Calculations on a Ga vacancy with added 2 H near the interface of amorphous SiO2 on amorphous InGaZnO4 (2.6 Å into the amorphous InGaZnO4 from interface 1) with DFT-HSE06 (remark: one site in one model; a metastable level; includes a wider rearrangement of the stack; this method missed its lab check) yield a (+3/+2) charge transition level above the VBM of amorphous InGaZnO4 of 1.39 eV.
Calculations on O vacancy with added S near the amorphous Al2O3/amorphous InGaZnO4 interface (distance from interface 1 into the amorphous InGaZnO4: 0.2 Å) with HISS (remark: one site in one model; the glass itself may hold the carrier; the same calculation in HSE06 missed its lab check) yield a (+2/0) charge transition level above the VBM of amorphous InGaZnO4 of 2.70 eV.